Calculated properties

## trigonal CaZn₂As₂ [P3̄m1]
GGA-PBEsol results
lowest optical phonon at the zone centre (negative if imaginary): 60.96 cm⁻¹
mean lattice thermal conductivity at 300 K: 4.516 W/(m K)
lattice thermal conductivity across the c axis at 300 K: 5.363 W/(m K)
lattice thermal conductivity along the c axis at 300 K: 2.822 W/(m K)
mean lattice thermal conductivity at 300 K with a single isotope of each element: 4.561 W/(m K)

## trigonal GaBP₂ [P3m1], (0001) biaxial strain, ε = +1.2%
GGA-PBEsol results
lowest optical phonon at the zone centre (negative if imaginary): 116.3 cm⁻¹
mean lattice thermal conductivity at 300 K: 49.41 W/(m K)
lattice thermal conductivity across the c axis at 300 K: 52.72 W/(m K)
lattice thermal conductivity along the c axis at 300 K: 42.80 W/(m K)
mean lattice thermal conductivity at 300 K with a single isotope of each element: 52.43 W/(m K)

## GaAlP2 [P-4m2]
GGA-PBEsol results
lowest optical phonon at the zone centre (negative if imaginary): 116.8 cm⁻¹
mean lattice thermal conductivity at 300 K: 46.91 W/(m K)
lattice thermal conductivity across the c axis at 300 K: 50.17 W/(m K)
lattice thermal conductivity along the c axis at 300 K: 40.38 W/(m K)
mean lattice thermal conductivity at 300 K with a single isotope of each element: 47.99 W/(m K)

## rhombohedral Sb [R-3m], +2% biaxial strain in the (0001) plane, other dimensions held
SevenNet-0 (machine-learned potential) results
lowest optical phonon at the zone centre (negative if imaginary): 90.08 cm⁻¹

## WMo2Pt [P4/mmm]
EAM (force field) results
lowest optical phonon at the zone centre (negative if imaginary): 81.39 cm⁻¹

## hexagonal diamond Si [P63/mmc]
GGA-PBEsol results
lowest optical phonon at the zone centre (negative if imaginary): 93.43 cm⁻¹
mean lattice thermal conductivity at 300 K: 95.82 W/(m K)
lattice thermal conductivity across the c axis at 300 K: 101.4 W/(m K)
lattice thermal conductivity along the c axis at 300 K: 84.66 W/(m K)
mean lattice thermal conductivity at 300 K with a single isotope of each element: 100.3 W/(m K)
experimental value: Si (Fd-3m): thermal conductivity = 150 W/(m K) (bulk); Si (diamond cubic, Fd-3m): thermal conductivity = 150 W/(m K) (300 K)

## 3R-CuGaO₂, (0001) biaxial strain, ε = +2%
GGA-PBEsol results
lowest optical phonon at the zone centre (negative if imaginary): 130.7 cm⁻¹

## trigonal CaCd₂P₂ [P3̄m1], (0001) biaxial strain, ε = -1.2%
GGA-PBEsol results
lowest optical phonon at the zone centre (negative if imaginary): 79.44 cm⁻¹
mean lattice thermal conductivity at 300 K: 3.671 W/(m K)
lattice thermal conductivity across the c axis at 300 K: 3.917 W/(m K)
lattice thermal conductivity along the c axis at 300 K: 3.178 W/(m K)
mean lattice thermal conductivity at 300 K with a single isotope of each element: 3.720 W/(m K)